- amorphous HfO2 surface bearing 6.7 OH groups per nm², reaction O-[C3H9Si]* + GaMe3 → O-GaMe2* + [C3H9Si]Me (GaMe3 = trimethylgallium) at a full inhibitor layer of (dimethylamino)trimethylsilane (bound by SiMe3(NMe2) + H* → SiC3H9* + C2H7N; 2.5 per nm²), A = 1.19 nm² per cell: ωB97M-V//r2SCAN+rVV10 (remark: not checked against measurements; one patch of a glass that a learned potential made) E_TS − E(separated reactants) 1.66 eV, reaction barrier from the adsorbed state 2.57 eV, reaction energy with the products still adsorbed, referenced to the separated reactants -0.31 eV, net reaction energy with reactants and products at infinite separation 0.23 eV